1. NiPtGeSi (space group P4mm): PBEsol lattice constant a 3.315 Å, lattice constant c 4.948 Å, density 10.82 g/cm³, mean distance to the nearest neighbour 2.432 Å, shortest distance between two atoms 2.411 Å
2. TiW4 intermetallic (space group C2/m), (001) face, 8.2 Å slab: PBEsol work function 4.2 eV
3. Al6As2PSb3 (space group P31m): r2SCAN bulk modulus 65 GPa
4. Cu3Au5 intermetallic (space group I4/mmm), neutral gold-on-copper antisite defect (next to 8 Au and 4 Cu), gold-rich, 32 atoms/cell: PW91 (remark: doubtful: it includes the strain energy of another functional's geometry) formation energy 0.4 eV